Calculated properties

With RS-DDH, we obtain for LiGaSTe in Cc a computed smallest direct gap of 3.276 eV.
With WC, we obtain for Rb3AuI2 in I4/mmm, No. 139 a computed band gap of 3.06 eV.
With PBEsol, we obtain for 8H-ZnS (under biaxial strain of -0.8% in the (11-20) plane) a lowest optical phonon at the zone centre (negative if imaginary) of 32.73 cm⁻¹, a mean electronic relative permittivity of 6.078 and a long-wavelength refractive index (mean over directions) of 2.465. In experiments on unstrained ZnS (phase not stated), the electronic permittivity is 5. In experiments on unstrained ZnS (zincblende, F-43m), the refractive index is 2.37 (average index).
With r2SCAN, we obtain for Pt4SiP in R-3m a formation energy of -0.50 eV/atom.